Computed values

formula; space group; method; cell volume per atom [Å³ per atom]
BaMgAgBi; F-43m; TM; 28.7